Computed values

Ra2TeSe2 (space group I4/mmm) by r²SCAN+rVV10 => electron effective mass mn* (density of states) 0.65 m0, conduction-band effective DOS at 300 K 1.3e+19 cm⁻³, energy separation between the two lowest conduction bands 0.20 eV, hole effective mass mh* 0.84 m0, density-of-states mass md* for holes 3.4 m0, valence-band effective DOS at 300 K 1.6e+20 cm⁻³